Computed values

compound  case  theory  remark  ionization potential [eV]
PtSSe  sheet, two layers, turned 180°, S over Pt  RPBE  doubtful  4.73